DFT results

Calculations on the (110) surface of AgGaOS (P21/c) (slab thickness = 9.2 Å) with r2SCAN yield a specific surface energy of 0.34 J m-2.